Simulation summary

When a surface O atom (bonded to Si, and to C of the adsorbate; 0.3 Å below the adsorbate-free surface's top heavy atom) beside reacted CH2 (turned into CH3 (with H from the slab, on O)) on OH-terminated α-cristobalite SiO₂(101) bearing 4.9 single Si–OH groups per square nanometer (coverage = 0.61/nm2) is calculated with r2SCAN on r2SCAN+rVV10 geometries (remark: other products may be lower), the Bader charge on O in the ground state is -1.40 e and the O Bader charge (core-hole state, incl. hole charge) is -0.78 e. When an O–Zr defect pair (Oᵢ–Zr(Hf)) in monoclinic hafnium(IV) oxide (net charge +2 e) is calculated with r2SCAN meta-GGA, the Bader charge of one O atom 1.3 Å from the defect center is -0.68 e, the Bader charge of one O atom 1.5 Å from the defect center is -0.15 e, the Bader charge of one O atom 1.6 Å from the defect center is -1.26 e, the Bader charge of one O atom 2.1 Å from the defect center is -1.35 e, the Bader charge of one O atom 2.4 Å from the defect center is -1.30 e and the Bader charge of one Hf atom 2.6 Å from the defect center is 2.62 e.